Simulation summary

r2SCAN run on SrNiIrP2 in I-4m2 finished: D(EF) with spin-orbit interaction = 0.60 per eV per atom
r2SCAN run on Ba2NiIrIn4 in Amm2, no. 38 finished: D(EF) with spin-orbit interaction = 0.51 per eV per atom
r2SCAN+rVV10 run on Ag2InTe3 in Cc, no. 9 finished: D(EF) with spin-orbit interaction = 0.44 per eV per atom
r2SCAN+rVV10 run on La6GeSb2Se3 in C2/m, no. 12 finished: D(EF) with spin-orbit interaction = 0.35 per eV per atom
r2SCAN run on Ta3Ga in I-4, no. 82 finished: D(EF) with spin-orbit interaction = 0.72 per eV per atom
r2SCAN run on Nb4Au in Fmmm, no. 69 finished: D(EF) with spin-orbit interaction = 0.88 per eV per atom
r2SCAN run on Cr2FeIr in Immm, no. 71 finished: D(EF) with spin-orbit interaction = 0.75 per eV per atom, cohesive energy per atom with spin-orbit coupling (SOC) = 4.53 eV atom⁻¹
r2SCAN run on Hf6NiSi2 in P-62m, no. 189 finished: D(EF) with spin-orbit interaction = 0.72 per eV per atom, cohesive energy per atom with spin-orbit coupling (SOC) = 6.13 eV atom⁻¹
r2SCAN run on TaVGe in Pnma, no. 62 finished: D(EF) with spin-orbit interaction = 0.36 per eV per atom
r2SCAN run on Ni2PdPtGe2 in P4mm, no. 99 finished: D(EF) with spin-orbit interaction = 0.18 per eV per atom
r2SCAN run on Cu5AuZn2 in Pbam, no. 55 finished: D(EF) with spin-orbit interaction = 0.26 per eV per atom
r2SCAN run on platinum monoboride in P-3m1, no. 164 finished: D(EF) with spin-orbit interaction = 0.08 per eV per atom, cohesive energy per atom with spin-orbit coupling (SOC) = 5.86 eV atom⁻¹
r2SCAN run on Hf5Ru3 in P4/mmm finished: D(EF) with spin-orbit interaction = 0.63 per eV per atom, cohesive energy per atom with spin-orbit coupling (SOC) = 6.66 eV atom⁻¹
r2SCAN+rVV10 run on Pa2PuS6 in C2/m, no. 12 finished: D(EF) with spin-orbit interaction = 0.75 per eV per atom
r2SCAN run on Rb2Hg3ZnF12 in R-3m, no. 166 finished: D(EF) with spin-orbit interaction = 0.27 per eV per atom
r2SCAN run on MgPt5Zn2 in I4/mmm, no. 139 finished: D(EF) with spin-orbit interaction = 0.42 per eV per atom, cohesive energy per atom with spin-orbit coupling (SOC) = 4.37 eV atom⁻¹